Computed values

r2SCAN+rVV10 run on Ge2P2S6 in Pc, No. 7 finished: calculated density = 2.91 g/cm3, E_compound − E_competing phases = 19 meV per atom, cohesive energy (E_coh) = 3.66 eV per atom
r2SCAN+rVV10 run on MgHf4N5 in I4/m, No. 87 finished: calculated density = 11.92 g/cm3, E_compound − E_competing phases = 17 meV per atom, cohesive energy (E_coh) = 7.16 eV per atom, electronic density of states at the Fermi level N(EF) = 0.19 per eV per atom